Computed values

Task: estimate the r2SCAN-D4/SMD//B3LYP-D4 result for the aqueous cleavage of the Si-Si bond of SiH(OSiH3)(SiH3)-SiH3 (a cluster model of silicon's native oxide) by water (3 further explicit waters, in pure water, associative path) (remark: this method missed its lab check).
Answer: Gibbs free energy barrier at 25 °C (largest rise from the reactants or any preceding minimum) 102.9 kJ mol⁻¹ and log₁₀(k_TST/s⁻¹) per bond (pure H₂O, 25 °C) -5.2

Task: estimate the r2SCAN-D4/SMD//B3LYP-D4 result for Si–N bond cleavage by F⁻ in the silicon nitride cluster model Si(NHSiH3)(OH)2-NHSiH3 in aqueous solution (3 further explicit waters, etchant at 1 mol/L, associative path) (remark: this method missed its lab check; ωB97M-V's Si-N barriers are far below those from measured etch rates).
Answer: Gibbs free energy barrier at 25 °C (largest rise from the reactants or any preceding minimum) 50.5 kJ mol⁻¹ and common logarithm of the transition-state theory (TST) rate per bond per second in 1 molar etchant at 25 °C 3.9

Task: estimate the r2SCAN-D4/SMD//B3LYP-D4 result for the aqueous-phase reaction of OH⁻ with Si(OSiH3)(OH)2-Cl (a cluster representing SiO2 with residual chlorine) that breaks the Si–Cl bond (3 further explicit waters, etchant at 1 mol/L, direct path with no adduct) (remark: this method missed its lab check).
Answer: Gibbs free energy barrier at 25 °C (largest rise from the reactants or any preceding minimum) 49.5 kJ mol⁻¹ and common logarithm of the transition-state theory (TST) rate per bond per second in 1 molar etchant at 25 °C 4.1

Q: What does PBE0-D3(BJ)/SMD//B3LYP-D4 give for the aqueous reaction of OH⁻ and N(CH3)4⁺ with Si(OH)3-NH2 (a model cluster for Si3N4) that breaks the Si–N bond (3 further explicit waters, etchant at 1 mol/L, its parts already together, associative path) (remark: this method missed its lab check; ωB97M-V's Si-N barriers are far below those from measured etch rates)?
A: The Gibbs free energy barrier at 25 °C (largest rise from the reactants or any preceding minimum) is 54.2 kJ mol⁻¹ and the log10 of the per-bond transition state theory rate in s⁻¹ at 25 °C with 1 M preformed etchant complex is 3.3.

Task: estimate the r2SCAN-D4/SMD//B3LYP-D4 result for the aqueous cleavage of the Si-N bond of Si(NHSiH3)2(OH)-NHSiH3 (a cluster model of silicon nitride) by water (helped by NH4⁺) (3 further explicit waters, etchant at 1 mol/L, an alternative to the lowest path found, associative path) (remark: this method missed its lab check; ωB97M-V's Si-N barriers are far below those from measured etch rates).
Answer: Gibbs free energy barrier at 25 °C (largest rise from the reactants or any preceding minimum) 94.6 kJ mol⁻¹

Q: What does ωB97M-V/SMD//B3LYP-D4 give for the aqueous cleavage of the Ge-Ge bond of Ge(GeH3)(OH)2-GeH3 (a cluster model of germanium) by water (helped by HF) (3 further explicit waters, etchant at 1 mol/L, direct path with no adduct) (remark: this method missed its lab check; ωB97M-V's barriers for Ge and SiGe are far above those from measured etch rates)?
A: The Gibbs free energy barrier at 25 °C (largest rise from the reactants or any preceding minimum) is 147.5 kJ mol⁻¹, the common logarithm of the transition-state theory (TST) rate per bond per second in 1 molar etchant at 25 °C is -13.1 and the log_10 of the per-bond second-order Eyring rate constant (M⁻¹ s⁻¹) at 25 °C in the dilute limit is -13.1.

Q: What does r2SCAN-D4/SMD//B3LYP-D4 give for the aqueous cleavage of the Si-O bond of SiH-O at a corner of the cage Si4O6, whose other corners bear H (a cluster model of hydrogen silsesquioxane) by water (helped by H3PO4) (3 further explicit waters, etchant at 1 mol/L, associative path) (remark: this method missed its lab check; a lower path may exist)?
A: The Gibbs free energy barrier at 25 °C (largest rise from the reactants or any preceding minimum) is 52.6 kJ mol⁻¹ and the common logarithm of the transition-state theory (TST) rate per bond per second in 1 molar etchant at 25 °C is 3.6.

Q: What does PBE0-D3(BJ)/SMD//B3LYP-D4 give for the aqueous cleavage of the Al-O bond of [Al(OH)3-OSi(OH)3]⁻ (a cluster model of a silicate of Al) by H2O2 (keeping its O-O bond) (3 further explicit waters, etchant at 1 mol/L, a path on which the metal first binds the new group) (remark: this method missed its lab check; the metal has fewer neighbors than in many solids, so may react far more easily than its film; the metal may hold too few waters; ωB97M-V's barriers on metals are below measured ones; forms with a further bridge, which can be much lower, were left out)?
A: The Gibbs free energy barrier at 25 °C (largest rise from the reactants or any preceding minimum) is 73.5 kJ mol⁻¹ and the common logarithm of the transition-state theory (TST) rate per bond per second in 1 molar etchant at 25 °C is -0.1.

Task: estimate the r2SCAN-D4/SMD//B3LYP-D4 result for silicon–oxygen bond rupture by the combined action of HF and HCl in water for the Si(OSiH3)2(CH3)–OSiH3 cluster representing a low-k organosilicate (3 further explicit waters, etchant at 1 mol/L, its parts already together, associative path) (remark: this method missed its lab check).
Answer: Gibbs free energy barrier at 25 °C (largest rise from the reactants or any preceding minimum) 76.2 kJ mol⁻¹ and log10 of the per-bond transition state theory rate in s⁻¹ at 25 °C with 1 M preformed etchant complex -0.6

Task: estimate the LC-ωPBE-D3(BJ)/SMD//B3LYP-D4 result for the aqueous cleavage of the Ti-O bond of Ti(OH)3-OTi(OH)3 (a cluster model of TiO2) by two HF (3 further explicit waters, etchant at 1 mol/L, its parts already together, a path on which the metal first binds the new group) (remark: this method missed its lab check; the metal has fewer neighbors than in many solids, so may react far more easily than its film; the metal may hold too few waters; ωB97M-V's barriers on metals are below measured ones; forms with a further bridge, which can be much lower, were left out).
Answer: Gibbs free energy barrier at 25 °C (largest rise from the reactants or any preceding minimum) 31.8 kJ mol⁻¹ and log10 of the per-bond transition state theory rate in s⁻¹ at 25 °C with 1 M preformed etchant complex 7.2

Q: What does ωB97M-V/C-PCM//B3LYP-D4 give for the aqueous cleavage of the Si-O bond of Si(CH3)2(OH)-OSi(OH)3 (a cluster model of a low-k organosilicate) by water (3 further explicit waters, in pure water, associative path) (remark: this method missed its lab check)?
A: The Gibbs free energy barrier at 25 °C (largest rise from the reactants or any preceding minimum) is 139.5 kJ mol⁻¹ and the log₁₀(k_TST/s⁻¹) per bond (pure H₂O, 25 °C) is -11.6.

Q: What does r2SCAN-D4/SMD//B3LYP-D4 give for the aqueous cleavage of the Si-N bond of Si(OH)3-NHSiH3 (a cluster model of silicon nitride) by water (helped by NH4⁺) (3 further explicit waters, etchant at 1 mol/L, associative path) (remark: this method missed its lab check; ωB97M-V's Si-N barriers are far below those from measured etch rates)?
A: The Gibbs free energy barrier at 25 °C (largest rise from the reactants or any preceding minimum) is 56.6 kJ mol⁻¹ and the common logarithm of the transition-state theory (TST) rate per bond per second in 1 molar etchant at 25 °C is 2.9.

Q: What does PBE0-D3(BJ)/SMD//B3LYP-D4 give for aq. HO2⁻ oxidation of SiH(OH)2-SiH3 (Si-Si bond, Si cluster model) (3 further explicit waters, etchant at 1 mol/L, multistep oxidation) (remark: this method missed its lab check)?
A: The Gibbs free energy barrier at 25 °C (largest rise from the reactants or any preceding minimum) is 35.8 kJ mol⁻¹ and the common logarithm of the transition-state theory (TST) rate per bond per second in 1 molar etchant at 25 °C is 6.5.

Q: What does r2SCAN-D4/SMD//B3LYP-D4 give for the splitting of Hf(OH)2F-OHf(OH)3 (HfO2 model cluster) at the Hf–O bond by H2O2 (its O–O bond remaining unbroken) under aqueous conditions (3 further explicit waters, etchant at 1 mol/L, a path on which the metal first binds the new group) (remark: this method missed its lab check; the metal has fewer neighbors than in many solids, so may react far more easily than its film; the metal may hold too few waters; ωB97M-V's barriers on metals are below measured ones; forms with a further bridge, which can be much lower, were left out)?
A: The Gibbs free energy barrier at 25 °C (largest rise from the reactants or any preceding minimum) is 49.2 kJ mol⁻¹ and the common logarithm of the transition-state theory (TST) rate per bond per second in 1 molar etchant at 25 °C is 4.2.

Task: estimate the ωB97M-V/C-PCM//B3LYP-D4 result for water attack facilitated by H3PO4(aq) on the SiN_x model cluster Si(NH2)3-NHSiF3 with rupture of the Si–N bond (3 further explicit waters, etchant at 1 mol/L, an alternative to the lowest path found, associative path) (remark: this method missed its lab check; ωB97M-V's Si-N barriers are far below those from measured etch rates).
Answer: Gibbs free energy barrier at 25 °C (largest rise from the reactants or any preceding minimum) 128.4 kJ mol⁻¹

Q: What does LC-ωPBE-D3(BJ)/SMD//B3LYP-D4 give for hydrolysis of the Si–N bond in the silicon nitride cluster model Si(NHSiH3)2(NH2)-NHSiH3 by water in aqueous solution (3 further explicit waters, in pure water, associative path) (remark: this method missed its lab check; ωB97M-V's Si-N barriers are far below those from measured etch rates)?
A: The Gibbs free energy barrier at 25 °C (largest rise from the reactants or any preceding minimum) is 83.1 kJ mol⁻¹ and the log₁₀(k_TST/s⁻¹) per bond (pure H₂O, 25 °C) is -1.8.

Q: What does ωB97M-V/SMD//B3LYP-D4 give for the Si-Si dimer bond cleavage step of silicon etching by aqueous OH⁻ (modeled at SiH-Si in a cage of nine Si atoms cut from Si(100) and capped with H) (3 further explicit waters, etchant at 1 mol/L, an alternative to the lowest path found, direct path with no adduct) (remark: this method missed its lab check)?
A: The Gibbs free energy barrier at 25 °C (largest rise from the reactants or any preceding minimum) is 58.2 kJ mol⁻¹.

Task: estimate the PBE0-D3(BJ)/SMD//B3LYP-D4 result for the attack of HCl(aq) that breaks the Si–N bond of Si(NH2)3-NH2 (a cluster representing silicon nitride) (3 further explicit waters, etchant at 1 mol/L, its parts already together, an alternative to the lowest path found, associative path) (remark: this method missed its lab check; ωB97M-V's Si-N barriers are far below those from measured etch rates).
Answer: Gibbs free energy barrier at 25 °C (largest rise from the reactants or any preceding minimum) 61.2 kJ mol⁻¹

Task: estimate the r2SCAN-D4/SMD//B3LYP-D4 result for the aqueous oxidation of the Si-Si bond of SiH2(OH)-Si(GeH3)3 (a cluster model of SiGe) by peracetic acid (3 further explicit waters, etchant at 1 mol/L, multistep oxidation) (remark: this method missed its lab check).
Answer: Gibbs free energy barrier at 25 °C (largest rise from the reactants or any preceding minimum) 60.0 kJ mol⁻¹ and common logarithm of the transition-state theory (TST) rate per bond per second in 1 molar etchant at 25 °C 2.3

Q: What does ωB97M-V/SMD//B3LYP-D4 give for the aqueous cleavage of the Ge-H bond of GeH(SiH3)(OH)-H (a cluster model of SiGe) by water (3 further explicit waters, in pure water, direct path with no adduct) (remark: this method missed its lab check; ωB97M-V's barriers for Ge and SiGe are far above those from measured etch rates)?
A: The Gibbs free energy barrier at 25 °C (largest rise from the reactants or any preceding minimum) is 161.7 kJ mol⁻¹ and the log₁₀(k_TST/s⁻¹) per bond (pure H₂O, 25 °C) is -15.5.

Task: estimate the PBE0-D3(BJ)/SMD//B3LYP-D4 result for the aqueous cleavage of the In-O bond of In(OH)2(H2O)-OIn(OH)2(H2O) (a cluster model of In2O3) by two HF (3 further explicit waters, etchant at 1 mol/L, its parts already together, an alternative to the lowest path found, a path on which the metal first binds the new group) (remark: this method missed its lab check; the metal has fewer neighbors than in many solids, so may react far more easily than its film; the metal may hold too few waters; ωB97M-V's barriers on metals are below measured ones; forms with a further bridge, which can be much lower, were left out).
Answer: Gibbs free energy barrier at 25 °C (largest rise from the reactants or any preceding minimum) 35.6 kJ mol⁻¹

Task: estimate the LC-ωPBE-D3(BJ)/SMD//B3LYP-D4 result for the aqueous cleavage of the Si-N bond of Si(SiH3)(NH2)2-NHSiH3 (a cluster model of silicon-rich nitride) by acid hydrolysis with H3O⁺ (3 further explicit waters, etchant at 1 mol/L, associative path) (remark: this method missed its lab check; probably overstates the barrier, as another protonated group would leave first; ωB97M-V's Si-N barriers are far below those from measured etch rates).
Answer: Gibbs free energy barrier at 25 °C (largest rise from the reactants or any preceding minimum, including off-path minima) 62.9 kJ mol⁻¹ and common logarithm of the transition-state theory (TST) rate per bond per second in 1 molar etchant at 25 °C 1.8

Q: What does LC-ωPBE-D3(BJ)/SMD//B3LYP-D4 give for the aqueous cleavage of the Si-N bond of SiF3-NHSiH3 (a cluster model of silicon nitride) by water (helped by NH4⁺) (3 further explicit waters, etchant at 1 mol/L, associative path) (remark: this method missed its lab check; ωB97M-V's Si-N barriers are far below those from measured etch rates)?
A: The Gibbs free energy barrier at 25 °C (largest rise from the reactants or any preceding minimum) is 34.4 kJ mol⁻¹ and the common logarithm of the transition-state theory (TST) rate per bond per second in 1 molar etchant at 25 °C is 6.8.

Q: What does PBE0-D3(BJ)/SMD//B3LYP-D4 give for the aqueous oxidation of the Si-H bond of Si(OSiH3)(SiH3)(OH)-H (a cluster model of silicon with oxygen) by HO2⁻ (3 further explicit waters, etchant at 1 mol/L, multistep oxidation) (remark: this method missed its lab check)?
A: The Gibbs free energy barrier at 25 °C (largest rise from the reactants or any preceding minimum) is 46.6 kJ mol⁻¹ and the common logarithm of the transition-state theory (TST) rate per bond per second in 1 molar etchant at 25 °C is 4.6.